Calculated properties

rev-vdW-DF2//r²SCAN+rVV10 run on amorphous HfO2 with 6.7 OH per nm², reaction O-H* + SiMe3(NMe2) → O-SiMe3* + HNMe2 (first ligand exchange), 1.19 nm² cell (remark: not checked against measurements; one patch of a glass that a learned potential made) finished: adsorption energy before reaction (negative if bound) = -0.96 eV, reaction energy (from the separated reactants to the separated products) = -0.71 eV, reaction energy (from the separated reactants to the separated products, at the best site found) = -0.89 eV, reaction energy (from the separated reactants to the adsorbed products, before desorption) = -1.24 eV, desorption energy of the gaseous product = 0.53 eV
RPBE//rev-vdW-DF2 run on AlH(CH₃)₂ adsorbed on Al-terminated γ-TiAl(110) (remark: the same calculation in rev-vdW-DF2 missed its lab check) finished: adsorption energy (negative if bound) = -0.85 eV, formation energy (against Al(s), CH4(g) and H2(g)) = 0.97 eV
r²SCAN with a full core hole run on amorphous InGaZnO4 of low density (4.75 g/cm³), O atom (of a hydroxyl; neighbours Zn at 2.11 Å (which has 4 O), In at 2.24 Å (5 O), Zn at 2.25 Å (4 O); H at 0.975 Å; 0.98 Å from the defect) at interstitial H (charge +1; as a hydroxyl; nearest metals Zn at 2.4 Å, Zn at 2.4 Å, Ga at 2.7 Å, In at 2.9 Å and Zn at 3.4 Å) (remark: such values missed their lab check; a learned potential made the glass) finished: shift of the onset of the O K-edge absorption (relative to the same atom without the defect) = 1.94 eV, shift of the centroid of the O K-edge absorption (relative to the same atom without the defect) = 0.57 eV
r²SCAN ΔSCF on r²SCAN+rVV10 geometries run on bare, unpassivated NiSi(010) (space group No. 62, Pnma setting, b shortest), O atom (bonded to C; O-C 1.16 Å) of intact adsorbed Co(CO)3(NO), adsorbed at an areal density of 0.89/nm² (remark: not checked against measurements; the thin slab distorts; the surface is metastable, as it has a lower form; partly dissociated, with a bond stretched by over 18%; a bond of the surface opens) finished: core-level O 1s binding-energy shift (relative to O bonded to C in gaseous Co(CO)3(NO), after adding the adsorbate-free surface's work function) = -3.67 eV, initial-state part of the O 1s shift (relative to O bonded to C in gaseous Co(CO)3(NO), after adding the adsorbate-free surface's work function) = -0.68 eV, final-state (screening) part of the O 1s shift (relative to O bonded to C in gaseous Co(CO)3(NO), after adding the adsorbate-free surface's work function) = -2.99 eV
ωB97M-V/SMD//B3LYP-D4 with no outer waters run on aqueous [Mn(NH3)2(H2O)4]²⁺, octahedral, sextet finished: intrinsic atomic orbital charge on Mn = 1.45 e, mean intrinsic atomic orbital charge per ammonia ligand = 0.12 e, mean intrinsic atomic orbital charge per water ligand = 0.08 e, intrinsic atomic orbital charge on the most positive H = 0.432 e, spin population on Mn = 4.81
PBE0-D3(BJ)//ωB97X-D3(BJ) run on electron-impact ion-pair formation from gas-phase Rh(OH)₂ yielding Rh(OH)⁺ and OH⁻ (remark: not checked against measurements; a ground state's spin is unsure) finished: thermochemical threshold energy at 0 K = 10.01 eV
RPBE//rev-vdW-DF2 run on the reaction cyclo[C(CH2)CCHCHCH]* → cyclo[C(CH)CCHCHCH]* + H* on Al/Sc-terminated Al3Sc(111) (remark: not checked against measurements) finished: reaction energy (each species adsorbed separately) = 0.12 eV
transition-state theory on r²SCAN+rVV10 run on Cu2O(100) with 5.6 bridging OH per nm² (a model of copper's native oxide), reaction WF6 → WF5* + F* (with one of the surface's OH pulled off it and onto the W in the product's settled form, so that the unit has no bond to the surface), 1.43 nm² cell, gas at 10 Pa (remark: this method missed its lab check on sticking probabilities; a lower path may exist; with estimated vibrations) finished: log10 of the prefactor of the reaction from the adsorbed state in s⁻¹ (250 °C) = 12.9, log10 of the rate constant of the reaction from the adsorbed state in s⁻¹ (250 °C) = 6.6
transition-state theory on optB88-vdW//r²SCAN+rVV10 run on a-Al₂O₃ (7.2 OH/nm²), reaction O-H* + AlMe3 → O-AlMe2* + CH4 (AlMe3 = trimethylaluminium) at a full inhibitor layer of bis(dimethylamino)dimethylsilane (bound by SiMe2(NMe2)2 + H* → SiC4H12N* + C2H7N; 1.8 per nm²), 1.11 nm² surface unit cell, gas-phase pressure of 10 Pa (remark: not checked against measurements; one patch of a glass that a learned potential made; the slab has a lower form; with estimated vibrations) finished: log10 of the net rate per site in s⁻¹, ignoring competing reactions (150 °C) = 0.1, log10 of the net rate per site in s⁻¹, ignoring competing reactions (250 °C) = 2.5, log10 of the net rate per site in s⁻¹, ignoring competing reactions (350 °C) = 2.3
DFT (PBEsol) run on wurtzite AlN with 8.33% B on the cation sublattice, (0001) monodomain film, in-plane biaxial strain +2%, a single quasi-random Al₄₄B₄N₄₈ configuration (remark: not checked against measurements) finished: elastic constant C11 = 356 GPa, elastic constant C12 = 112 GPa, elastic constant C13 = 110 GPa, elastic constant C33 = 310 GPa, elastic constant C44 = 123 GPa
r²SCAN+rVV10//rev-vdW-DF2 run on TiCpCl3 adsorbed on Si-terminated C49-TiSi2(021) (axes a < c < b) (remark: the same calculation in rev-vdW-DF2 missed its lab check) finished: adsorption energy (negative if bound) = -0.74 eV, formation energy (against Ti(s), CH4(g), HCl(g) and H2(g)) = 0.83 eV
HSE06 on r²SCAN geometries run on amorphous indium-gallium oxide (2:1 In:Ga), Ga atom (bonded to 4 O; 3.79 Å from the defect) at interstitial H (charge -1; as a hydroxyl; nearest metals Ga at 2.4 Å, In at 2.7 Å, In at 2.8 Å, In at 2.8 Å and In at 3.2 Å) (remark: such values missed their lab check; a learned potential made the glass; it may ionize in a larger cell; metals trap two of the electrons, and in HSE06 such forms are almost never as stable as charge +1) finished: quadrupole coupling C_Q of ⁷¹Ga = 18.7 MHz
rev-vdW-DF2 run on AlB2-type hafnium diboride finished: shortest B-B distance = 1.811 Å, shortest B-Hf distance = 2.511 Å, shortest Hf-Hf distance = 3.136 Å
PBE0-D3(BJ) run on gas-phase reaction Zr(NMe2)3(OCH2CF3) → Zr(NMe2)3 + OCH2CF3 finished: Zr-O distance to the leaving ligand in the reactant = 1.978 Å, total Wiberg-Mayer bond order to the leaving ligand = 0.81, relaxed force constant of the bond that breaks = 278 N/m, Bader charge on the leaving ligand in the reactant = -0.73 e, electronic dissociation energy to unrelaxed fragments = 516 kJ/mol
DFT (r2SCAN) run on Cu (copper) in Fm-3m, pair of substitutional aluminum (replacing copper) and interstitial oxygen atoms, supercell, N_sites = 108 finished: Al-O distance (in the most stable configuration found) = 1.77 Å
r²SCAN ΔSCF on r²SCAN+rVV10 geometries run on clean W(110), O atom (in C6H5CoO; bonded to C, and to 2 W of the surface) of reacted CoCp(CO)2 (split into C6H5CoO (on W) and CO (on W)), adsorbed at an areal density of 0.88/nm² (remark: not checked against measurements; other products may be lower) finished: core-level O 1s binding-energy shift (relative to O bonded to C in gaseous CoCp(CO)2, after adding the adsorbate-free surface's work function) = -2.90 eV, initial-state part of the O 1s shift (relative to O bonded to C in gaseous CoCp(CO)2, after adding the adsorbate-free surface's work function) = 0.35 eV, final-state (screening) part of the O 1s shift (relative to O bonded to C in gaseous CoCp(CO)2, after adding the adsorbate-free surface's work function) = -3.25 eV
optB88-vdW//rev-vdW-DF2 run on the reaction AlH(acac)* → AlH* + acac* on Al/Ir-terminated IrAl(110), acac: acetylacetonate (remark: the same calculation in rev-vdW-DF2 missed its lab check; a bond is so stretched that an adsorbate may be little more than its pieces; the saddle has no imaginary mode on a rigid slab; the surface itself rearranges; the barrier may be far too high, as the path may not begin at the reactant's lowest pose) finished: activation barrier from the adsorbed reactant = 1.84 eV
DFT (r2SCAN) run on β-gallium oxide, Cᵢ, overall spin moment 0 μB when the defect charge is +4, 1 μB when it is +3 (remark: one charge is never the lowest (negative U); this method missed its lab check) finished: transition level above valence band (+4/+3) = 1.73 eV, transition level below conduction band (+4/+3) = 1.29 eV
ωB97M-V//r²SCAN+rVV10 run on amorphous AlF3, reaction Al* + F* + Sn(acac)2(g) → Al(acac)* + SnF(acac)(g) at a top Al atom (originally bonded to 5 F), 1.39 nm² cell (remark: not checked against measurements; one site of one small amorphous model) finished: reaction energy of the ligand's uptake = -0.72 eV
ωB97M-V//r²SCAN+rVV10 run on (100) surface of β-ZrF₄ with one ZrF₄ unit added, reaction Zr* + 4 F* + 2 NH3(g) → ZrF4(NH3)2(g) at the added Zr atom (originally bonded to 6 F), surface unit cell of 1.54 nm² (remark: not checked against measurements) finished: overall reaction energy per atom removed = 0.14 eV
ωB97M-V/SMD//B3LYP-D4 run on wet-chemical oxidation of SiGe by aqueous H₂O₂ as modeled at the Ge-Ge bond of the GeH(SiH₃)₂-GeH₃ cluster, +3 explicit H2O, 1 M etchant, 1-step oxidation (remark: this method missed its lab check; probably too high, as this functional overestimates saddles with a long O-O bond) finished: electronic energy of the transition state relative to the separated reactants (2 Ge-O bonds form, Ge-Ge breaks, O-O breaks and 4 H transfers) = 135.3 kJ/mol
r²SCAN+rVV10 run on a-SiO₂ (4.1 OH/nm²), reaction O-H* + Hf(NMe2)4 → O-Hf(NMe2)3* + HNMe2 (Hf(NMe2)4 = tetrakis(dimethylamido)hafnium) at a full inhibitor layer of butyl(dimethylamino)dimethylsilane (bound by SiMe2(nBu)(NMe2) + H* → SiC6H15* + C2H7N; 2.1 per nm²), 1.45 nm² surface unit cell (remark: not checked against measurements; from a constrained structure, not a true saddle; one patch of a glass that a learned potential made; the slab has a lower form; the true top may be higher) finished: transition-state energy (relative to the separated reactants) = 0.10 eV, activation barrier (from the adsorbed state) = 0.93 eV
r²SCAN ΔSCF run on amorphous Al2O3 between TiN(001) electrodes, O atom (bonded to 3 Al at 1.80 to 2.02 Å and 1 Ti at 2.10 Å; 2.0 Å into the amorphous Al2O3 from the electrode's outer plane) in a stack (remark: atoms' shifts narrowly missed their lab check; one small model of the interface; the stack has a lower, rebuilt form; the oxide's binding energies are probably too high) finished: core-level O 1s binding energy (from the Fermi level, calibrated to one measured line) = 531.85 eV
hybrid DFT (HSE06) run on Si vacancy with added 2 H near the interface of SiO2 on Si(001) (model 3), distance from interface 1 into the Si: 3.4 Å (remark: one site in one model) finished: net spin moment (charge state +1) = 1 μB, largest Hirshfeld spin of one atom, on Si (charge state +1) = 0.17 μB
r²SCAN+rVV10 run on hydroxylated m-ZrO₂(-111), bridging OH coverage 4.5 nm⁻², H2 adsorbed on a full inhibitor layer of butanal (bound by butanal + H* → C4H9O*; 3.0 per nm²), 1.33 nm² surface unit cell (remark: the reference surface relaxed to a lower form) finished: change in the cell's dipole moment on adsorption (positive if its positive end points outward) = 0.01 e Å, zero-point correction to the adsorption energy = 0.07 eV, harmonic entropy of adsorption (250 °C, 1 bar) = -85 J/(mol K)
HSE06 (partly with r²SCAN force constants) + T-matrix and Boltzmann transport run on beta-silicon nitride in P6₃/m, Nb_Si, charge state +1, free-carrier scattering neglected, defect concentration 1 × 10²⁰ cm⁻³, directionally averaged (remark: the same calculation in r2SCAN missed its lab check on dopants that give free carriers; the defect's scattering is probably a little low; may not be converged in the phonon mesh; this method makes the pure crystal's conductivity far too high) finished: lattice thermal conductivity at 300 K (free paths limited by boundaries to 20 nm) = 17.7 W/(m K), lattice thermal conductivity at 300 K (free paths limited by boundaries to 100 nm) = 31.8 W/(m K), lattice thermal conductivity at 300 K (free paths limited by boundaries to 1000 nm) = 49.3 W/(m K)
rev-vdW-DF2 run on MoCp(CO) adsorbed on Mo(111) finished: shortest bond from adsorbate Mo to surface Mo = 2.53 Å, shortest bond from adsorbate C to surface Mo = 2.25 Å, shortest bond from adsorbate O to surface Mo = 2.29 Å, longest C-C bond length within the adsorbate = 1.44 Å, longest Mo-C bond length within the adsorbate = 2.46 Å, C-O bond length within the adsorbate = 1.27 Å
HSE06 on r²SCAN geometries run on amorphous indium-zinc oxide (1:3 In:Zn), O atom (bonded to 1 In and 3 Zn; 3.96 Å from the defect) at an O vacancy holding two H (charge 0; as two H on metals; the missing O was bonded to 3 In and 1 Zn; nearest metals In at 2.1 Å, Zn at 2.1 Å, In at 2.2 Å, In at 2.6 Å and Zn at 2.9 Å) (remark: such values missed their lab check; a learned potential made the glass) finished: quadrupole coupling C_Q of ¹⁷O = -2.63 MHz
TASK run on V_N near the Al₂O₃/GaN(0001) interface, 1.5 Å into GaN from interface 1, Ga-face GaN (0001) / Al₂O₃, 4-fold Ga coordination (remark: one site in one model; not converged with the cell's size; the same calculation in HSE06 missed its lab check) finished: effective correlation energy U (charge -1) = 1.51 eV, effective correlation energy U (charge -2) = -0.01 eV
LC-ωPBE-D3(BJ)/SMD//B3LYP-D4 with no outer waters run on the aqueous equilibrium [Mn(H2O)6]²⁺ + C6H5N3 ⇌ [Mn(C6H5N3)(H2O)5]²⁺ + H2O, ligand, in any protonation state: benzotriazole (remark: the same calculation in ωB97M-V/SMD missed its lab check; the method's mean absolute error on like measurements is 8.8 log units) finished: log10 of the binding constant at 25 °C = 0.2
a collision-limit estimate on ωB97M(2)//PBE0-D3(BJ) run on the gas-phase reaction Mo(NtBu)2(OiPr)2 → Mo(NtBu)2(OiPr) + OiPr (remark: not checked against measurements) finished: log10 of an upper bound on the high-pressure rate constant in s⁻¹ (200 °C) = -22.8, log10 of an upper bound on the high-pressure rate constant in s⁻¹ (300 °C) = -15.1, log10 of an upper bound on the high-pressure rate constant in s⁻¹ (400 °C) = -9.7
PBE0-D3(BJ)/SMD//B3LYP-D4 with 12 explicit outer waters run on H⁺ release from [Fe(NH₃)₂(H₂O)₄]³⁺ to form [Fe(NH₃)₂(OH)(H₂O)₃]²⁺ in aqueous solution (remark: the same calculation in ωB97M-V/SMD missed its lab check; the method's mean absolute error on like measurements is 2.2 log units) finished: pKa at 25 °C = 3.3